Formula; Space group; Method; Result
CaLa2Li3; P4/mmm; SevenNet-0 (machine-learned potential); "single-crystal elastic constant C44 13.81 GPa; ν_VRH 0.312; aggregate compressional wave velocity V_P 3.427 km s⁻¹; v_t (polycrystal) 1.790 km s⁻¹; θ_D^el 194.1 K"
SnB2TiSe6; R-3; SOGGA; "single-crystal elastic constant C44 21.49 GPa; ν_VRH 0.307; aggregate compressional wave velocity V_P 3.997 km s⁻¹; v_t (polycrystal) 2.110 km s⁻¹; θ_D^el 249.3 K"
tetragonal W2RuNi; P4/mmm, tetragonal; PET-OMat-S (machine-learned potential); "single-crystal elastic constant C44 163.4 GPa; ν_VRH 0.309"
Sc5C3N; P63mc; PET-MAD-S 1.6 (machine-learned potential); "single-crystal elastic constant C44 77.58 GPa; ν_VRH 0.300; aggregate compressional wave velocity V_P 7.626 km s⁻¹; v_t (polycrystal) 4.077 km s⁻¹; θ_D^el 542.8 K"
tetragonal MgSc2ZrO; P4/mmm, tetragonal; MACE-MPA-0 (machine-learned potential); "single-crystal elastic constant C44 65.84 GPa; ν_VRH 0.276; aggregate compressional wave velocity V_P 6.630 km s⁻¹; v_t (polycrystal) 3.690 km s⁻¹; θ_D^el 461.5 K"
tetragonal ordered HgS0.8Se0.2; I-4, tetragonal; PET-OMAD-S (machine-learned potential); "single-crystal elastic constant C44 22.47 GPa; ν_VRH 0.383; aggregate compressional wave velocity V_P 3.104 km s⁻¹; v_t (polycrystal) 1.353 km s⁻¹; θ_D^el 153.6 K"
hexagonal TiCu2; P6/mmm, hexagonal; EAM (force field); "single-crystal elastic constant C44 24.57 GPa; ν_VRH 0.316; aggregate compressional wave velocity V_P 4.831 km s⁻¹; v_t (polycrystal) 2.505 km s⁻¹; θ_D^el 346.1 K"
rhombohedral Ba2SrLa4O9; R3, rhombohedral; MACE-MPA-0 (machine-learned potential); "single-crystal elastic constant C44 18.88 GPa; maximum zone-centre phonon frequency ω_max of the modelled cell 579.7 cm-1; enthalpy of mixing ΔH_mix from the R3 end members Ba3La4O9 and Sr3La4O9 -1.140 meV/atom; ν_VRH 0.349; aggregate compressional wave velocity V_P 4.704 km s⁻¹; v_t (polycrystal) 2.264 km s⁻¹"
tetragonal lanthanum vanadate; I41/amd, tetragonal; DFT-PBEsol; "single-crystal elastic constant C44 34.35 GPa; maximum zone-centre phonon frequency ω_max of the modelled cell 869.2 cm-1; ν_VRH 0.364; aggregate compressional wave velocity V_P 5.878 km s⁻¹; v_t (polycrystal) 2.720 km s⁻¹; θ_D^el 370.5 K"
tetragonal Pd4PtAg4; I4/mmm, tetragonal; MACE-MPA-0 (machine-learned potential); "single-crystal elastic constant C44 65.47 GPa; maximum zone-centre phonon frequency ω_max of the modelled cell 159.5 cm-1; enthalpy of mixing ΔH_mix from the I4/mmm end members Pd5Ag4 and Pt5Ag4 -13.55 meV/atom; ν_VRH 0.342; aggregate compressional wave velocity V_P 3.891 km s⁻¹; v_t (polycrystal) 1.905 km s⁻¹"
trigonal LaMgZn2Al2; P-3m1, trigonal; MACE-MPA-0 (machine-learned potential); "single-crystal elastic constant C44 32.43 GPa; ν_VRH 0.254; aggregate compressional wave velocity V_P 4.998 km s⁻¹; v_t (polycrystal) 2.872 km s⁻¹; θ_D^el 345.4 K"
rhombohedral Cd4SnS4Te; R3m, rhombohedral; PET-OMat-S (machine-learned potential); "single-crystal elastic constant C44 25.13 GPa; ν_VRH 0.327; aggregate compressional wave velocity V_P 3.856 km s⁻¹; v_t (polycrystal) 1.954 km s⁻¹; θ_D^el 229.1 K"
tetragonal ordered Mg0.2Zn0.8O; I-4m2, tetragonal; MACE-MPA-0 (machine-learned potential); "single-crystal elastic constant C44 66.65 GPa; ν_VRH 0.348; aggregate compressional wave velocity V_P 6.129 km s⁻¹; v_t (polycrystal) 2.962 km s⁻¹; θ_D^el 428.4 K"
hexagonal CsZnSb; P-6m2, hexagonal; PET-OMat-S+D3(BJ) (machine-learned potential); "single-crystal elastic constant C44 10.83 GPa; ν_VRH 0.213; aggregate compressional wave velocity V_P 3.135 km s⁻¹; v_t (polycrystal) 1.892 km s⁻¹; θ_D^el 188.9 K"
hexagonal Zr5C2N3; P-6m2, hexagonal; PET-OMat-S (machine-learned potential); "single-crystal elastic constant C44 17.73 GPa; ν_VRH 0.360"
trigonal KAgSnF6; P312, trigonal; SevenNet-0+D3(BJ) (machine-learned potential); "single-crystal elastic constant C44 11.16 GPa; ν_VRH 0.356; aggregate compressional wave velocity V_P 2.948 km s⁻¹; v_t (polycrystal) 1.392 km s⁻¹; θ_D^el 177.3 K"